Computed values

| Crystal | Symmetry | System | Functional | Result | observed |
|---|---|---|---|---|---|
| AlN | Fm-3m | (001) surface, 6.1 Å film | DFT (r2SCAN) | ionization potential 5.03 eV | AlN (P63mc): ionisation energy = 9.5 eV (air-exposed epitaxial film, unchanged after sputter and anneal, synchrotron ARUPS) |
| corundum-type indium(III) oxide | - | - | TPSS | computed widest gap in the density of states around EF 1.265 eV; computed HOMO-LUMO gap 1.265 eV | band gap = 3.0 eV (corundum type, approximate) |
| InSc3 | Pm-3m, #221 | (111) surface, 10.3 Å film | DFT (PBE) | electronic density of states near the Fermi level (within about 0.2 eV) 1.786 states/eV per atom | - |
| HfTaCN | R3m | neutral N vacancy, 28-atom cell | DFT-LDA | electronic density of states near the Fermi level (within about 0.4 eV) 0.320 states/eV per atom | - |
| potassium tetrafluoroiodate | Fmmm, #69 | substitutional S impurity at the I site, 1 in 4 | DFT (r2SCAN) | a-axis lattice constant 8.894 Å; lattice parameter b 8.854 Å; lattice constant c 11.15 Å; average nearest-neighbor distance at the 4-coordinate dopant site 1.782 Å; volume change per atom -2.718 % | - |
| L10 titanium aluminide | - | (110) surface, 16.0 Å film | DFT (r2SCAN) | workfunction 4.10 eV | - |
| In2Cu3ScO6 | C2/m, #12 | (010) surface, 4.9 Å film | DFT-LDA | EA 4.29 eV | - |
| VTiPb2O6 | P4/mmm, #123 | - | DFT-LDA | formation energy per atom -2.46 eV/atom | - |
| Cs2MgAsI | Cc | - | AM05 | computed electronic band gap 1.30 eV | - |
| willemite-II silicon nitride | - | neutral N vacancy defect, 28-atom cell, N-rich | DFT (r2SCAN) | defect formation enthalpy ΔHf 5.98 eV | - |
| SnPb4Se5 | I4/mmm, #139 | (100) surface, 8.6 Å film | r2SCAN+rVV10 | ionization potential 4.59 eV | - |
| MnFe | Pm-3m, #221 | - | DFT (PBEsol) | net magnetic moment μ 1.52 μB/atom | - |
| MgCdZnS3 | C2221 | - | DFT-LDA | orientationally averaged effective hole mass (harmonic average) 0.425 m0; energy of mixing ΔE_mix (reference states: Cd2ZnS3 and Mg2ZnS3, both in space group I-4m2) -2.778 meV per atom | - |
| indium phosphide | - | thin (110)-oriented layer, about 8 Å thick | hybrid DFT (HSE06) | computed electronic band gap 1.93 eV | - |
| Co2NiSiGe | P3m1, #156 | (11-20) surface, 5.7 Å film | DFT (PBEsol) | surface energy per unit area 2.00 J/m^2 | - |
| Ni3S2 | R32 | Cl substituting for S, under -3% of biaxial strain in the (0001) plane, 25% Cl | DFT-LDA | electronic density of states near the Fermi level (within about 0.4 eV) 0.546 states/eV per atom | - |
| FeCu2GeS4 | Fmm2, #42 | substitutional In impurity at the Fe site, 1 in 4 | DFT (PBE) | substitution energy 0.03 eV | - |
| 1T-HfS2 | P-3m1 | Ti substituting for Hf, 1 in 9 | PET-MAD-S 1.6+D3(BJ) (machine-learned potential) | substitution energy 1.01 eV | - |
| WMo2S6 | Cm | sheet, 2 layers | HSE06@PBE | computed electronic band gap 1.82 eV | - |
| AlGa5Sb3P3 | Cm, #8 | - | PET-MAD-S 1.6 (machine-learned potential) | arithmetic mean of the Voigt and Reuss shear moduli 38.36 GPa; polycrystalline Young's modulus (Hill) 95.34 GPa; highest Γ-point phonon frequency of the simulation cell 403.8 cm-1; energy of mixing ΔE_mix (reference states: Ga5AlSb6 and Ga5AlP6, both in space group Cm) 55.55 meV per atom | - |
| Nb2WMo | Cmm2 | - | DFT (PBE) | electronic density of states near the Fermi level (within about 0.2 eV) 0.658 states/eV per atom | - |
| Ca2NH | P-3m1 | - | DFT (PBE) | a-axis lattice constant 3.506 Å; lattice constant c 6.167 Å | - |
| InAlSe3 | R32 | - | RPBE | computed electronic band gap 0.30 eV | - |
| AuAg | P63/mmc, #194 | - | DFT (PBE) | formation energy per atom -0.04 eV/atom | Ag0.5Au0.5 (alloy, Fm-3m): formation enthalpy = -0.95 kcal/mol, or -0.0412 eV/atom (solid solution) |